monoclinic Ni2MnSc2 in C2/m, Fe on the Ni site (Fe_Ni), 1 in 12 | DFT (PBEsol) | unit cell dimension a: 6.370 angstrom | length of lattice vector b: 7.687 angstrom | c: 3.975 angstrom | mean distance between the dopant and its 10 nearest neighbours: 2.597 angstrom | relative change in volume per atom: -0.348 %
trigonal MoW3Se2Te6 in P3m1, neutral Se-site vacancy (V_Se) (site 1 of 2), 36-atom cell | r²SCAN+rVV10 | calculated widest band gap in the vicinity of the Fermi level: 0.217 eV | calculated energy gap between occupied and unoccupied states: 0.217 eV